Computed values

Crystal, System, Theory, Remark, Result
uncovered (110) face of molybdenum, "C atom (in CH3; bonded to 3 H, and to 3 Mo of the surface) of reacted AlHMe2 (split into CH3Al (on Mo), H (on Mo) and CH3 (on Mo)), coverage 0.89 per nm²", RPBE ΔSCF on r²SCAN+rVV10 geometries, "its lab check passed, but had no case like this; other products may be lower", "C 1s binding energy (referenced to the Fermi level, calibrated to one measured line) 284.25 eV"
gaseous trimethylaluminium dimer (Al2Me6), "C atom (bonded to 3 H and 2 Al; one of 2 alike), isolated molecule", HSE06 ΔSCF on r²SCAN+rVV10 geometries, "its lab check passed, but lacked some of these elements", "C 1s ionization potential (IP, relative to vacuum, aligned to one experimental line) 290.19 eV; C 1s BE shift from C with 4 bonded H neighbors in CH₄ vapor -0.65 eV"
pristine C54 TiSi₂(001), "C atom (bonded to 3 H and N; one of 2 alike) of intact adsorbed SiMe3(NMe2), coverage 0.64 per nm²", r²SCAN ΔSCF on r²SCAN+rVV10 geometries, "its lab check passed, but had no case like this; the thin slab distorts; the surface is metastable, as it has a lower form; a bond of the surface opens", "C 1s binding energy (referenced to the Fermi level, calibrated to one measured line) 286.27 eV"
amorphous SiO2 with 4.1 OH per nm², "C atom (in a molecule with no bond to the surface; bonded to 3 H and Si; one of 3 alike) of intact adsorbed SiMe3(NEt2), coverage 0.69 per nm²", r²SCAN ΔSCF on r²SCAN+rVV10 geometries, "its lab check passed, but had no case like this; one small patch, and a learned potential made the glass; the surface is metastable, as it has a lower form; at best metastable, as a reacted form is lower", "C 1s binding energy (referenced to the vacuum level of the adsorbate-free surface, calibrated to one measured line) 289.57 eV"
hydroxylated m-HfO₂(-111) slab with 2.3 singly coordinated and 2.3 bridge-bonded OH groups per nm² of surface, "C atom (bonded to 4 F) of intact adsorbed CF4, coverage 0.76 per nm²", HSE06 ΔSCF on r²SCAN+rVV10 geometries, "its lab check passed, but had no case like this; less sure, as electrons probably drifted into a level that the hole pulls down", "C 1s binding energy (referenced to the vacuum level of the adsorbate-free surface, calibrated to one measured line) 301.26 eV"
amorphous InGaZnO₄ surface at a coverage of 6.9 OH per nm², "C atom (in CH3Al; bonded to 3 H and Al) of the adsorbed product of the step O-H* + O-AlMe2* → (O)2AlMe* + CH4 (earlier: AlMe3 monomer binds at O-H and loses Me as CH4), coverage 0.86 per nm²", r²SCAN ΔSCF on r²SCAN+rVV10 geometries, "its lab check passed, but had no case like this; one small patch, and a learned potential made the glass; the surface is metastable, as it has a lower form; the product may have lower forms", "C 1s binding energy (referenced to the vacuum level of the adsorbate-free surface, calibrated to one measured line) 287.87 eV"
bare Ru(0001), "C atom (bonded to H, N and 2 C; C-N 1.44 Å, C-C 1.52 Å) of intact adsorbed SiH3(NiPr2), coverage 0.99 per nm²", r²SCAN ΔSCF on r²SCAN+rVV10 geometries, "its lab check passed, but had no case like this; at best metastable, as a reacted form is lower", "C 1s binding energy (referenced to the Fermi level, calibrated to one measured line) 285.35 eV"
"hydroxylated α-Al2O3(0001), with 15.3 bridging OH per nm²", "C atom (in C2H6AlO3; bonded to 3 H and Al) of the adsorbed product of the step O-AlMe2* + O3 → O-AlMe(CH2-OOOH)* (earlier: AlMe3 monomer binds at O-H and loses Me as CH4), coverage 0.73 per nm²", PBEsol ΔSCF on r²SCAN+rVV10 geometries, "its lab check passed, but had no case like this; the product may have lower forms", "C 1s binding energy (referenced to the vacuum level of the adsorbate-free surface, calibrated to one measured line) 287.54 eV"
"bare Si(100), with buckled dimers (p(2×2))", "C atom (bonded to O and 2 C, and to Si of the surface) of intact adsorbed acetylacetone (enol), coverage 0.85 per nm²", HSE06 ΔSCF on r²SCAN+rVV10 geometries, "at best metastable, as a reacted form is lower", "C 1s binding energy (referenced to the vacuum level of the adsorbate-free surface, calibrated to one measured line) 290.68 eV"
clean RuAl(110), "C atom (in C2H5N; bonded to 3 H and N) of reacted Ta(NMe2)5 (split into C8H24N4Ta (on Al and Ru), C2H5N (on Al and Ru) and H (on Ru)), coverage 1.00 per nm²", RPBE ΔSCF on r²SCAN+rVV10 geometries, "its lab check passed, but had no case like this; other products may be lower", "C 1s binding energy (referenced to the Fermi level, calibrated to one measured line) 285.72 eV"
Si₀.₅Ge₀.₅(100)-(2×1):H with one H per dimer atom, "C atom (in C2H5Zn; bonded to 2 H, C and Zn) of reacted ZnEt2 (split into C2H5Zn (on Ge) and C2H5 (on Si)), coverage 0.82 per nm²", PBEsol ΔSCF on r²SCAN+rVV10 geometries, "its lab check passed, but had no case like this; one random arrangement of the alloy; other products may be lower; a charge-transfer final state, so the main line may lie higher", "C 1s binding energy (referenced to the vacuum level of the adsorbate-free surface, calibrated to one measured line) 288.71 eV"
gaseous bis(acetylacetonato)nickel (Ni(acac)2), "C atom (bonded to O and 2 C; one of 4 alike), isolated molecule", r²SCAN ΔSCF on r²SCAN+rVV10 geometries, "its lab check passed, but lacked some of these elements", "C 1s ionization potential (IP, relative to vacuum, aligned to one experimental line) 291.89 eV; C 1s BE shift from C with 4 bonded H neighbors in CH₄ vapor 1.05 eV; initial-state C 1s chemical shift referenced to C bonded to 4 H atoms in the free CH₄ molecule 2.76 eV; screening term in ΔEB(C 1s) relative to C bound to 4 H in CH₄(g) -1.71 eV"